Calculated properties

Crystal & Case & Theory & Isotropic ¹⁴N hyperfine coupling a [MHz] & Axial ¹⁴N hyperfine coupling b (A∥ = a + 2b) [MHz] & Quadrupole coupling eQVzz/h of ¹⁴N [MHz] & Net spin on the atom (in its Voronoi cell) [electrons] \\
\hline
hexagonal GaN & Nᵢ–B_Ga pair, charge +2, spin 1/2, about Cs symmetry, nucleus: N with 1 B at 1.47 Å and 3 Ga at 1.98 to 2.12 Å, 2.41 Å from the atom with the most spin & PBEsol on HSE06 geometries & 6.35 & 1.38 & -1.11 & 0.026 \\